First-principles data

SiC (P63mc), slip by 1/3[2-1-10] on (0001), 4H polytype, in the shuffle set, under 3% compressive strain along the plane's normal, counting the work against that constant stress / LDA on r2SCAN geometries (remark: not checked against measurements) / γ$_{usf}$ with in-plane atomic positions held fixed and relaxation along the plane normal 4130 mJ/m²
Ge (Fd$\bar{3}$m), γ-line for a rigid shift of 1/6[11$\bar{2}$] on the (111) plane, slip between the narrowly spaced planes (glide set), 10×10²⁰ conduction electrons per cubic centimetre / LDA on r2SCAN geometries (remark: not checked against measurements) / γ$_{usf}$ with in-plane atomic positions held fixed and relaxation along the plane normal 1591 mJ/m² / generalized stacking fault energy (GSFE) at the end of the slip path, relaxed only normal to the fault plane 58.8 mJ/m²
AlAs (F-43m), slip by 1/2[1-10] on (111), in the shuffle set, under 2% compressive biaxial strain in the plane / HSE06 on r2SCAN geometries (remark: not checked against measurements) / γ$_{usf}$ with in-plane atomic positions held fixed and relaxation along the plane normal 1162 mJ/m²
RhAl (Pm$\bar{3}$m), slip along [001] on the (100) plane / LDA on r2SCAN geometries (remark: not checked against measurements) / γ$_{usf}$ with in-plane atomic positions held fixed and relaxation along the plane normal 1674 mJ/m²